DFT results

C54 TiGe2 (space group Fddd), (001) surface, 10.9 Å film
functional: GGA-PBEsol
average nearest-neighbor distance ⟨d_NN⟩: 2.612 angstrom
z_max − z_min of the slab's atomic positions: 8.961 angstrom
shortest interatomic distance: 2.564 angstrom

SnSiO4 (space group Cmmm, No. 65), (010) surface plane, t_film = 9.8 Å
functional: GGA-PBE
ionization potential (IP): 6.98 eV

cesium tellurium iodide (Cs2TeI6) (space group Fm-3m, No. 225), (111) surface plane, t_film = 6.7 Å
functional: GGA-PBEsol
ionization potential (IP): 5.79 eV

SiGe5N8 (space group Cc), neutral Ge vacancy (site 5 of 5), 28-atom cell
functional: GGA-PBEsol
theoretical width of the largest electronic gap close to E_F: 1.733 eV
theoretical E_LUMO − E_HOMO: 0.000 eV